Computed values

With DFT-r2SCAN, we obtain for MoTcRh2 (Pmm2, orthorhombic) a mean atomic volume of 14 Å3/atom.
With r2SCAN+rVV10, we obtain for MgSe2 (Pnnm, orthorhombic) a magnetization M of 0.0 μ_B/atom.